Relaxed structures from a DFT study of these cases:
- C on O's site with added H near the interface of amorphous HfO2 on amorphous InGaZn4O7
- C on O's site near the interface of amorphous HfO2 on amorphous InGaZn4O7

They can include metastable forms and reference structures, such as a clean host or a free molecule. Learned potentials proposed many of the starting structures, and made any amorphous part.

A periodic cell (CGa11HHf40In11O156Zn44, charge +5), relaxed in r2SCAN:
264
Lattice="11 0 0 0 11 0 0 0 26.5684" pbc="T T T"
O 4.403 8.66 0.128
O 2.979 6.512 0.632
O 10.992 7.203 0.551
O 9.721 9.562 0.834
In 1.396 2.621 0.891
O 6.778 9.009 0.929
Zn 7.352 7.147 1.133
O 1.923 10.064 1.108
Zn 0.067 10.891 1.164
O 6.18 5.6 1.293
Zn 2.906 8.405 1.442
Zn 5.868 1.883 1.473
O 1.29 4.572 1.511
O 5.222 0.036 1.551
In 7.978 10.557 1.61
Zn 4.399 5.955 1.959
Zn 3.352 0.148 2.106
O 10.801 1.635 2.071
Zn 10.141 7.913 2.196
O 7.749 1.502 2.264
O 2.567 1.881 2.476
O 5.265 3.37 2.517
Zn 5.569 9.162 2.539
O 8.828 4.166 2.7
Zn 6.855 4.411 2.72
Ga 9.226 2.409 2.822
O 8.392 7.301 2.809
O 4.259 7.822 2.811
Zn 1.424 5.215 3.292
O 3.406 5.471 3.637
O 7.042 9.998 3.595
Zn 0.933 1.877 3.748
O 0.037 6.5 3.673
In 3.67 3.247 3.764
O 10.288 9.182 3.866
O 3.931 10.549 3.932
In 8.968 5.732 4.156
Zn 5.718 0.239 4.366
O 9.883 1.873 4.534
O 1.666 3.546 4.469
Ga 3.672 7.131 4.503
O 2.17 8.324 4.523
Zn 8.184 8.72 4.506
O 6.999 4.898 4.645
Zn 10.124 10.937 4.675
Ga 0.379 7.938 4.777
O 4.982 2.062 5.002
O 1.231 0.298 5.056
Ga 2.69 10.022 5.125
Zn 6.307 3.37 5.498
O 8.201 7.199 5.709
O 5 7.38 5.723
O 9.944 4.929 5.892
Zn 0.927 4.639 5.973
O 8.841 10.351 6.017
Zn 9.473 3.042 6.123
Zn 6.461 6.134 6.143
O 5.931 10.834 6.377
O 2.203 5.985 6.469
Ga 1.128 1.317 6.628
O 0.019 7.909 6.567
Zn 4.603 1.32 6.744
O 7.682 2.395 6.73
Ga 7.641 0.475 6.843
Zn 5.299 8.974 6.765
O 3.257 9.504 6.825
O 5.299 4.466 6.949
O 0.358 2.926 6.954
In 9.392 6.522 7.344
Zn 10.09 9.512 7.3
O 2.797 1.123 7.387
Zn 3.635 5.221 7.495
O 0.145 0.146 7.688
Zn 1.803 7.484 7.666
O 7.555 5.493 8.06
In 6.555 3.586 8.45
O 6.28 8.27 8.396
Ga 2.564 10.382 8.362
O 5.142 1.985 8.537
O 7.735 0.188 8.638
Zn 0.595 3.829 8.735
O 10.69 5.558 8.735
O 9.374 8.34 8.728
O 3.508 6.779 8.928
O 1.488 8.952 8.927
O 2.553 4.043 9.023
Zn 3.259 2.255 9.224
Zn 5.753 0.407 9.401
Ga 0.142 0.836 9.402
Zn 4.563 8.296 9.452
O 4.131 10.187 9.518
In 6.63 6.394 9.699
In 7.698 9.268 9.735
O 1.958 0.7 9.773
O 10.589 2.51 9.776
Zn 8.315 1.233 10.311
O 5.339 4.764 10.286
In 10.867 8.885 10.304
O 7.35 2.978 10.389
O 10.042 10.824 10.433
In 3.304 5.423 10.498
Ga 10.257 5.859 10.463
O 8.389 6.052 10.903
O 6.837 10.891 10.905
O 5.95 7.992 10.951
O 3.961 1.883 11.224
O 0.455 7.069 11.164
In 3.175 10.849 11.325
Zn 5.571 3.115 11.491
Zn 8.426 4.154 11.514
O 8.91 8.767 11.458
Zn 10.749 2.512 11.73
O 10.409 4.449 11.674
O 1.548 9.729 11.987
O 9.067 1.561 12.241
O 2.264 4.601 12.192
O 3.716 6.911 12.204
Zn 1.987 7.873 12.189
Zn 2.639 2.717 12.324
Zn 9.174 10.479 12.384
Zn 8.393 7.292 12.525
Ga 5.136 8.034 12.649
Zn 6.21 10.881 12.681
O 4.524 9.898 12.785
O 1.029 1.695 12.925
O 6.131 1.855 13.132
Zn 0.477 5.377 13.064
O 5.036 4.203 13.448
O 8.094 4.103 13.49
Ga 7.979 2.169 13.55
Zn 3.445 5.39 13.562
O 6.63 7.241 13.581
Zn 0.914 10.683 13.689
Zn 6.559 5.262 13.768
O 9.627 6.427 13.81
O 1.463 7.018 13.841
O 7.704 10.517 13.775
O 10.21 9.707 13.966
O 3.12 2.499 14.307
Zn 10.751 7.911 14.378
O 10.963 4.101 14.619
Hf 5.036 2.347 14.762
O 4.541 8.153 14.849
Zn 4.009 10.095 14.776
Hf 1.204 2.531 14.925
O 2.094 9.67 15.005
Hf 9.245 5.052 15.251
H 4.884 4.658 15.444
Hf 8.696 9.962 15.431
C 8.037 2.026 15.497
O 3.125 5.673 15.504
O 0.696 0.796 15.567
Hf 2.506 7.636 15.556
Hf 6.449 7.692 15.712
O 4.634 0.605 15.776
O 7.129 5.602 15.761
O 8.507 7.957 15.86
O 8.813 0.986 16.008
O 6.744 1.901 16.049
O 8.643 3.187 16.078
O 4.986 3.974 16.131
O 0.607 7.601 16.22
O 6.667 9.691 16.302
O 1.838 3.233 16.747
O 10.2 9.722 16.732
Hf 1.209 10.312 16.965
O 9.585 5.711 17.125
Hf 3.217 4.613 17.257
O 5.406 6.908 17.273
O 2.82 8.803 17.283
Hf 5.932 0.235 17.417
Hf 10.132 7.728 17.549
Hf 6.591 4.949 17.708
O 2.234 0.69 17.921
Hf 8.987 2.041 17.861
O 10.612 0.812 18.196
O 2.782 6.267 18.251
O 7.747 0.443 18.431
O 10.388 3.401 18.444
Hf 1.133 2.203 18.532
Hf 4.119 7.889 18.544
O 7.534 3.335 18.556
O 4.849 4.423 18.555
O 4.944 9.919 18.624
O 8.681 8.629 18.759
O 0.332 9.226 18.786
O 7.66 6.061 18.93
O 5.223 1.631 19.087
O 0.102 6.568 19.12
O 2.374 3.849 19.161
Hf 9.512 5.099 19.339
Hf 9.537 10.421 19.455
O 5.63 7.551 19.908
Hf 1.768 5.667 20.123
Hf 4.22 3.302 20.183
Hf 4.489 0.037 20.315
O 9.144 1.409 20.271
Hf 7.706 7.771 20.325
O 2.525 10.49 20.337
O 2.898 7.634 20.376
O 0.93 2.011 20.524
Hf 7.265 2.187 20.541
Hf 1.256 8.968 20.574
O 8.694 3.844 20.777
O 0.049 4.668 20.787
O 9.052 6.5 20.998
O 10.946 10.502 21.011
O 5.921 3.629 21.107
O 8.583 9.569 21.095
O 6.328 0.487 21.202
O 3.572 1.66 21.246
O 3.512 4.995 21.182
Hf 10.292 2.781 21.497
Hf 4.795 7.535 21.766
O 4.7 9.609 21.794
Hf 1.772 0.716 21.944
O 10.96 8.052 22.049
O 6.776 8.214 22.191
O 1.438 6.058 22.286
O 7.638 2.444 22.623
Hf 10.218 5.931 22.564
O 5.88 6.03 22.59
O 1.833 9.633 22.582
Hf 9.916 9.919 22.794
Hf 6.449 10.229 22.811
O 10.902 1.212 22.852
O 1.833 3.197 22.968
Hf 6.604 4.199 23.033
O 10.363 3.938 23.199
Hf 2.943 4.741 23.163
O 3.557 7.309 23.335
O 8.281 10.94 23.441
O 8.331 5.553 23.515
Hf 1.517 7.837 23.506
O 4.666 3.629 23.65
O 8.894 8.373 23.799
O 2.299 0.871 23.95
Hf 7.178 7.205 24.121
O 5.71 0.631 24.156
Hf 0.571 2.436 24.51
O 10.955 6.75 24.487
O 5.987 8.929 24.506
O 0.033 9.632 24.578
Hf 7.765 1.537 24.656
Hf 4.067 2.003 24.877
Zn 9.222 4.154 24.94
O 2.465 5.719 24.866
O 9.576 2.075 25.023
O 7.28 3.616 24.959
O 5.663 6.145 25.198
O 2.24 8.473 25.275
Hf 3.962 7.185 25.461
Hf 1.95 10.478 25.476
O 2.425 2.933 25.626
Hf 9.897 8.203 25.661
O 0.034 4.096 25.767
O 3.782 0.194 25.891
O 8.224 7.138 25.927
Hf 5.6 10.209 26.129
O 7.349 0.355 26.247
O 0.749 0.977 26.151
O 5.233 2.639 26.32
Zn 5.991 4.459 26.266
Hf 1.111 5.698 26.428

A periodic cell (CGa11HHf40In11O156Zn44, charge +5), relaxed in r2SCAN:
264
Lattice="11 0 0 0 11 0 0 0 26.5684" pbc="T T T"
O 4.402 8.646 0.123
O 2.973 6.5 0.63
O 10.985 7.194 0.551
O 9.718 9.553 0.836
In 1.396 2.611 0.887
O 6.776 9 0.927
Zn 7.348 7.137 1.129
O 1.919 10.055 1.112
Zn 0.065 10.882 1.166
O 6.176 5.59 1.294
Zn 2.901 8.395 1.431
Zn 5.86 1.869 1.467
O 1.283 4.561 1.507
O 5.214 0.023 1.552
In 7.974 10.55 1.604
Zn 4.394 5.948 1.954
Zn 3.347 0.135 2.115
O 10.798 1.626 2.07
Zn 10.136 7.905 2.195
O 7.744 1.492 2.263
O 2.565 1.872 2.475
O 5.262 3.357 2.515
Zn 5.567 9.155 2.534
O 8.824 4.155 2.7
Zn 6.851 4.399 2.72
Ga 9.222 2.397 2.821
O 8.389 7.289 2.809
O 4.255 7.817 2.808
Zn 1.424 5.207 3.286
O 3.404 5.464 3.637
O 7.039 9.989 3.596
Zn 0.93 1.868 3.746
O 0.035 6.489 3.678
In 3.67 3.236 3.764
O 10.278 9.17 3.875
O 3.926 10.541 3.947
In 8.966 5.72 4.154
Zn 5.716 0.228 4.372
O 9.878 1.862 4.534
O 1.666 3.538 4.466
Ga 3.671 7.127 4.496
O 2.164 8.313 4.526
Zn 8.18 8.705 4.497
O 6.996 4.888 4.645
Zn 10.116 10.927 4.682
Ga 0.374 7.928 4.782
O 4.984 2.056 5.006
O 1.227 0.286 5.053
Ga 2.683 10.009 5.135
Zn 6.311 3.36 5.508
O 8.198 7.19 5.709
O 4.993 7.374 5.726
O 9.941 4.918 5.894
Zn 0.926 4.633 5.965
O 8.839 10.348 6.034
Zn 9.469 3.029 6.125
Zn 6.457 6.128 6.136
O 5.924 10.822 6.384
O 2.195 5.978 6.48
Ga 1.134 1.304 6.622
O 0.018 7.9 6.576
Zn 4.604 1.314 6.748
O 7.679 2.385 6.739
Zn 5.29 8.964 6.774
O 3.227 9.476 6.844
Ga 7.632 0.466 6.856
O 0.36 2.911 6.945
O 5.301 4.467 6.953
In 9.39 6.512 7.342
Zn 10.077 9.495 7.311
O 2.799 1.111 7.386
Zn 3.639 5.228 7.491
O 0.171 0.112 7.685
Zn 1.817 7.498 7.662
O 7.561 5.487 8.069
O 6.282 8.274 8.404
Ga 2.549 10.376 8.377
O 5.141 1.978 8.54
In 6.54 3.591 8.469
O 7.726 0.178 8.653
Zn 0.614 3.821 8.713
O 10.681 5.535 8.736
O 9.376 8.325 8.75
O 3.524 6.788 8.93
O 2.559 4.048 9.029
O 1.49 8.934 8.969
Zn 3.261 2.256 9.222
Zn 5.755 0.407 9.419
Ga 0.133 0.817 9.388
Zn 4.569 8.309 9.469
O 4.126 10.195 9.528
O 10.579 2.502 9.734
In 6.629 6.407 9.692
O 1.95 0.709 9.774
In 7.699 9.267 9.764
Zn 8.297 1.231 10.328
O 5.354 4.77 10.273
In 10.865 8.868 10.334
O 7.338 2.974 10.402
Ga 10.227 5.83 10.45
O 10.036 10.821 10.438
In 3.327 5.43 10.498
O 8.387 6.056 10.909
O 6.834 10.894 10.934
O 5.977 8.01 10.961
O 3.95 1.911 11.227
O 0.466 7.015 11.191
In 3.184 10.887 11.333
Zn 5.567 3.125 11.544
Zn 8.382 4.168 11.521
O 8.935 8.75 11.479
Zn 10.755 2.467 11.657
O 10.396 4.426 11.717
O 1.544 9.762 11.975
O 2.268 4.646 12.2
O 3.75 6.926 12.201
Zn 2.081 7.951 12.177
O 9.065 1.571 12.25
Zn 2.645 2.757 12.338
Zn 9.156 10.481 12.399
Zn 8.39 7.283 12.555
Ga 5.162 8.062 12.664
Zn 6.201 10.94 12.722
O 4.52 9.921 12.787
O 1.019 1.732 12.909
Zn 0.557 5.645 12.858
O 6.15 1.881 13.187
O 5.004 4.162 13.38
Ga 7.972 2.217 13.548
O 8.065 4.154 13.494
H 10.41 3.866 13.593
Zn 3.486 5.397 13.587
O 6.633 7.22 13.593
Zn 0.928 10.658 13.702
Zn 6.457 5.244 13.838
O 9.702 6.42 13.803
O 1.498 7.137 13.825
O 7.69 10.442 13.783
O 10.211 9.733 13.968
O 3.126 2.451 14.313
Zn 10.759 7.95 14.416
O 10.83 4.008 14.465
O 4.56 8.189 14.843
Zn 4.025 10.144 14.789
Hf 1.242 2.478 14.924
Hf 5.04 2.467 14.864
O 2.118 9.682 15.029
Hf 9.105 5.195 15.315
Hf 8.698 9.972 15.446
O 0.74 0.767 15.55
C 8.091 2.046 15.483
O 3.084 5.684 15.467
Hf 2.524 7.648 15.583
Hf 6.436 7.725 15.724
O 4.66 0.636 15.807
O 7.115 5.611 15.766
O 8.531 7.924 15.823
O 8.914 1.022 15.966
O 6.824 1.867 16.044
O 8.666 3.239 16.082
O 0.623 7.569 16.221
O 4.993 3.862 16.287
O 6.698 9.692 16.322
O 1.752 3.308 16.698
O 10.236 9.709 16.708
Hf 1.24 10.323 16.998
O 9.622 5.727 17.142
Hf 3.275 4.593 17.172
O 5.393 6.933 17.254
O 2.816 8.83 17.307
Hf 5.929 0.258 17.426
Hf 10.171 7.748 17.571
Hf 6.512 4.872 17.705
Hf 8.979 2.044 17.844
O 2.247 0.749 17.905
O 10.615 0.818 18.188
O 2.8 6.264 18.201
O 7.774 0.426 18.408
Hf 1.118 2.238 18.527
O 10.362 3.407 18.454
Hf 4.116 7.872 18.544
O 7.497 3.296 18.562
O 4.951 9.924 18.621
O 4.828 4.543 18.663
O 8.685 8.629 18.745
O 0.339 9.238 18.782
O 7.647 6.034 18.898
O 5.227 1.636 19.09
O 2.387 3.84 19.125
O 0.116 6.592 19.136
Hf 9.491 5.108 19.346
Hf 9.53 10.431 19.457
O 5.625 7.55 19.906
Hf 1.782 5.657 20.085
Hf 4.209 3.3 20.183
Hf 4.482 0.028 20.311
O 9.137 1.402 20.28
Hf 7.694 7.761 20.298
O 2.519 10.47 20.321
O 2.892 7.607 20.37
O 0.925 2.007 20.513
Hf 7.257 2.185 20.546
Hf 1.251 8.945 20.578
O 8.687 3.841 20.772
O 0.051 4.669 20.777
O 9.042 6.498 20.988
O 10.947 10.492 21.009
O 5.908 3.613 21.125
O 8.578 9.56 21.086
O 6.326 0.477 21.196
O 3.559 1.643 21.244
O 3.485 4.971 21.192
Hf 10.291 2.781 21.489
Hf 4.792 7.529 21.767
O 4.694 9.602 21.791
Hf 1.764 0.703 21.933
O 10.948 8.046 22.053
O 6.775 8.205 22.18
O 1.428 6.053 22.287
O 7.632 2.443 22.629
Hf 10.218 5.926 22.552
O 5.873 6.024 22.589
O 1.836 9.614 22.568
O 10.892 1.203 22.843
Hf 9.908 9.913 22.789
Hf 6.446 10.219 22.803
O 1.813 3.175 22.959
Hf 6.588 4.192 23.039
O 10.356 3.933 23.193
Hf 2.915 4.722 23.161
O 3.553 7.307 23.336
O 8.274 10.934 23.436
O 8.326 5.548 23.508
Hf 1.51 7.827 23.508
O 4.649 3.623 23.654
O 8.884 8.372 23.801
O 2.288 0.853 23.944
Hf 7.176 7.196 24.114
O 5.704 0.622 24.151
Hf 0.559 2.42 24.506
O 10.945 6.741 24.487
O 5.982 8.921 24.5
O 0.031 9.623 24.571
Hf 7.757 1.531 24.652
Hf 4.061 1.99 24.872
Zn 9.215 4.15 24.93
O 2.454 5.715 24.863
O 9.568 2.065 25.021
O 7.274 3.608 24.963
O 5.66 6.133 25.195
O 2.233 8.463 25.278
Hf 3.958 7.171 25.456
Hf 1.944 10.467 25.475
O 2.416 2.921 25.616
Hf 9.891 8.194 25.657
O 0.028 4.087 25.761
O 3.776 0.182 25.887
O 8.22 7.128 25.924
Hf 5.594 10.197 26.123
O 7.34 0.348 26.245
O 0.743 0.966 26.152
O 5.222 2.628 26.317
Zn 5.984 4.448 26.267
Hf 1.101 5.689 26.425

A periodic cell (CGa11HHf40In11O156Zn44, charge +5), relaxed in r2SCAN:
264
Lattice="11 0 0 0 11 0 0 0 26.5684" pbc="T T T"
O 4.407 8.653 0.111
O 2.976 6.506 0.626
O 10.982 7.203 0.553
O 9.72 9.564 0.836
In 1.4 2.623 0.886
O 6.776 9.009 0.927
Zn 7.35 7.147 1.134
O 1.924 10.065 1.103
Zn 0.065 10.894 1.164
O 6.176 5.601 1.294
Zn 2.909 8.406 1.43
O 5.217 0.033 1.543
Zn 5.862 1.879 1.473
O 1.281 4.572 1.509
In 7.975 10.556 1.613
Zn 4.393 5.953 1.958
Zn 3.35 0.149 2.108
O 10.8 1.639 2.067
Zn 10.137 7.913 2.202
O 7.746 1.502 2.261
O 2.566 1.883 2.473
O 5.256 3.372 2.509
Zn 5.566 9.165 2.538
O 8.821 4.165 2.702
Zn 6.848 4.409 2.725
Ga 9.223 2.409 2.822
O 8.387 7.301 2.81
O 4.254 7.823 2.804
Zn 1.418 5.212 3.294
O 3.401 5.473 3.637
O 7.039 9.998 3.594
Zn 0.93 1.878 3.746
O 0.032 6.499 3.675
In 3.669 3.247 3.768
O 10.285 9.181 3.871
O 3.929 10.548 3.931
In 8.96 5.732 4.16
Zn 5.714 0.238 4.37
O 9.881 1.872 4.533
O 1.664 3.545 4.471
Ga 3.67 7.135 4.498
O 2.166 8.324 4.522
Zn 8.18 8.722 4.515
O 6.99 4.897 4.647
Zn 10.122 10.937 4.681
Ga 0.376 7.936 4.781
O 4.981 2.064 5.003
O 1.23 0.3 5.054
Ga 2.687 10.023 5.124
Zn 6.308 3.369 5.515
O 8.195 7.197 5.711
O 4.997 7.383 5.719
O 9.937 4.927 5.894
Zn 0.921 4.638 5.978
O 8.835 10.349 6.02
Zn 9.467 3.039 6.127
Zn 6.454 6.133 6.147
O 5.926 10.832 6.375
O 2.194 5.983 6.477
Ga 1.127 1.319 6.627
O 0.013 7.905 6.57
Zn 4.602 1.32 6.747
O 7.679 2.393 6.734
Ga 7.635 0.476 6.844
Zn 5.291 8.973 6.771
O 3.253 9.506 6.824
O 0.353 2.925 6.959
O 5.291 4.468 6.953
In 9.385 6.519 7.349
Zn 10.086 9.509 7.306
O 2.795 1.124 7.386
Zn 3.627 5.221 7.499
O 0.141 0.146 7.682
Zn 1.793 7.478 7.677
O 7.548 5.496 8.066
O 6.272 8.272 8.404
Ga 2.559 10.382 8.36
O 5.14 1.983 8.538
In 6.531 3.6 8.476
O 7.722 0.186 8.639
Zn 0.59 3.82 8.744
O 10.687 5.552 8.737
O 9.37 8.336 8.733
O 3.502 6.781 8.937
O 1.481 8.953 8.929
O 2.547 4.04 9.028
Zn 3.26 2.254 9.227
Zn 5.754 0.411 9.414
Ga 0.132 0.831 9.397
Zn 4.555 8.298 9.467
O 4.128 10.191 9.515
In 6.625 6.408 9.704
In 7.695 9.271 9.736
O 1.948 0.702 9.77
O 10.57 2.502 9.784
Zn 8.322 1.241 10.305
O 5.349 4.759 10.26
In 10.864 8.886 10.316
O 7.35 2.975 10.41
O 10.024 10.818 10.418
In 3.315 5.414 10.503
Ga 10.256 5.854 10.465
O 8.389 6.055 10.899
O 6.85 10.899 10.918
O 5.945 8.006 10.966
O 3.966 1.876 11.22
O 0.449 7.064 11.173
In 3.165 10.851 11.319
Zn 5.572 3.113 11.532
Zn 8.413 4.17 11.518
O 8.901 8.755 11.465
Zn 10.732 2.5 11.74
O 10.403 4.445 11.684
O 1.539 9.718 11.972
O 2.275 4.594 12.195
O 3.725 6.899 12.206
Zn 2.006 7.865 12.169
O 9.064 1.514 12.272
Zn 2.648 2.708 12.327
Zn 9.099 10.467 12.375
Zn 8.373 7.275 12.529
Ga 5.125 8.043 12.67
Zn 6.178 10.938 12.678
O 4.502 9.919 12.782
O 1.03 1.683 12.921
Zn 0.514 5.37 13.048
O 6.155 1.863 13.185
O 5.025 4.149 13.367
O 8.101 4.114 13.496
Ga 7.98 2.2 13.553
Zn 3.484 5.362 13.577
O 6.609 7.17 13.568
Zn 0.924 10.696 13.667
Zn 6.504 5.188 13.846
O 1.476 7.021 13.825
O 7.613 10.366 13.809
O 9.601 6.459 13.85
O 10.218 9.707 13.931
O 3.111 2.508 14.306
Zn 10.793 7.906 14.353
O 10.974 4.102 14.596
Hf 5.019 2.47 14.833
O 4.563 8.19 14.823
Zn 3.945 10.141 14.762
Hf 1.211 2.533 14.926
O 2.069 9.656 14.996
Hf 9.27 5.036 15.247
Hf 8.799 9.963 15.399
H 6.319 10.232 15.353
C 8.072 1.998 15.489
O 3.13 5.675 15.474
O 0.728 0.791 15.574
Hf 2.515 7.618 15.558
O 7.149 5.594 15.749
Hf 6.463 7.598 15.66
O 4.641 0.62 15.784
O 8.446 8.021 15.94
O 8.89 0.975 15.982
O 6.799 1.827 16.036
O 8.648 3.178 16.09
O 0.619 7.547 16.204
O 6.607 9.796 16.177
O 5.024 3.839 16.285
O 1.849 3.245 16.734
O 10.273 9.688 16.702
Hf 1.249 10.323 16.98
O 9.608 5.721 17.111
Hf 3.31 4.58 17.175
O 5.413 6.927 17.24
O 2.834 8.821 17.271
Hf 5.849 0.427 17.523
Hf 10.164 7.723 17.551
Hf 6.548 4.861 17.685
O 2.262 0.714 17.934
Hf 8.986 2.014 17.86
O 10.622 0.797 18.192
O 2.822 6.26 18.205
O 7.731 0.406 18.395
O 10.373 3.393 18.433
Hf 1.14 2.223 18.515
Hf 4.127 7.872 18.519
O 7.496 3.27 18.565
O 4.966 9.955 18.617
O 4.857 4.529 18.66
O 8.701 8.626 18.76
O 0.345 9.226 18.792
O 7.656 6.021 18.902
O 5.174 1.657 19.059
O 2.393 3.848 19.145
O 0.118 6.575 19.111
Hf 9.513 5.106 19.319
Hf 9.539 10.416 19.471
O 5.627 7.56 19.895
Hf 1.788 5.668 20.073
Hf 4.204 3.336 20.204
Hf 4.473 0.021 20.337
O 9.143 1.405 20.255
Hf 7.699 7.755 20.297
O 2.52 10.479 20.343
O 2.895 7.624 20.358
O 0.939 2.006 20.508
Hf 7.285 2.216 20.583
Hf 1.254 8.952 20.583
O 8.713 3.845 20.762
O 0.067 4.67 20.764
O 9.056 6.498 20.977
O 10.943 10.495 21.014
O 5.915 3.63 21.131
O 8.562 9.575 21.1
O 6.32 0.507 21.193
O 3.574 1.655 21.249
O 3.499 5.005 21.199
Hf 10.316 2.792 21.481
Hf 4.791 7.526 21.757
O 4.704 9.605 21.794
Hf 1.769 0.718 21.942
O 10.949 8.054 22.053
O 6.774 8.202 22.173
O 1.429 6.062 22.283
Hf 10.22 5.933 22.546
O 7.648 2.469 22.635
O 5.872 6.03 22.585
O 1.83 9.627 22.584
O 10.897 1.213 22.842
Hf 9.917 9.923 22.798
Hf 6.477 10.224 22.79
O 1.812 3.18 22.943
Hf 6.581 4.209 23.054
O 10.363 3.943 23.186
Hf 2.907 4.732 23.165
O 3.557 7.32 23.334
O 8.288 10.96 23.435
O 8.328 5.559 23.506
Hf 1.511 7.831 23.512
O 4.643 3.634 23.652
O 8.881 8.391 23.803
O 2.292 0.869 23.948
O 5.72 0.634 24.14
Hf 7.178 7.209 24.116
Hf 0.562 2.43 24.508
O 10.94 6.754 24.484
O 6.003 8.94 24.491
O 0.028 9.636 24.58
Hf 7.759 1.541 24.663
Hf 4.067 1.995 24.87
Zn 9.22 4.162 24.925
O 2.445 5.729 24.858
O 9.573 2.079 25.022
O 7.278 3.62 24.97
O 5.66 6.137 25.187
O 2.23 8.466 25.282
Hf 3.957 7.176 25.455
Hf 1.948 10.473 25.475
O 2.423 2.936 25.61
Hf 9.889 8.206 25.662
O 0.032 4.099 25.756
O 3.784 0.185 25.877
O 8.219 7.138 25.924
O 0.75 0.978 26.15
Hf 5.603 10.205 26.119
O 7.351 0.353 26.246
O 5.23 2.631 26.314
Zn 5.989 4.456 26.276
Hf 1.1 5.7 26.43
